- GeC5Si2 in Cm, +2% uniaxial strain along [100]: r²SCAN volume 9.6 Å3/atom
- Ge2 Hf2 O10 Zr1 in #160: r²SCAN hole conductivity effective mass (directional harmonic mean) 1.070 m_e
- As1 Ga2 P2 Sb1 Tl2 in #25: PBE density 6.080 g/cm³, mean nearest-neighbor separation 2.541 angstrom, unit-cell parameter a 4.196 angstrom, b-axis lattice constant 4.285 angstrom, unit cell dimension c 12.26 angstrom, avg. NN distance at the Tl site (4 neighbors) 2.716 angstrom
- Hf1 O4 Si1 in #216, -0.8% biaxial strain in the (001) plane: HSE06@PBE calculated energy gap 6.37 eV; vs observed: unstrained Hf1 O4 Si1 (amorphous): band gap = 6.0 eV
- InBi in Pm-3m: LDA (remark: doubtful: it includes the strain energy of another functional's geometry) relative energy vs. the F-43m polymorph 2.62 meV/atom
- As2 Ga2 P1 Sb1 in #8: PBEsol (remark: without LO-TO splitting) highest Γ-point phonon frequency 346 cm⁻¹
- Cd2 Te3 Zn1 in #8, +1% uniaxial strain along [001]: PBE largest Zn–ligand distance in the first coordination shell 2.745 angstrom, average lateral strain -0.308 %
- tetragonal BiOI: GW (G₀W₀@PBEsol) calculated energy gap 2.49 eV; vs observed: band gap = 1.89 eV
- RuPdAl2 in P4/mmm: r²SCAN total DOS at the Fermi energy 0.184 states/eV per atom, average band velocity magnitude at E_F 8.217 10⁵ m/s
- O6 Pb2 Ta1 Ti1 in #123, -0.5% uniaxial strain along [100]: PBE calculated energy gap 0.00 eV
- Ag1 Ni1 in #123, +2.4% uniaxial strain along [001]: r²SCAN net spin moment 0.21 μ_B/atom
- Al1 Ge2 O6 Ta1 in #225: LDA volume 10.9 Å3/atom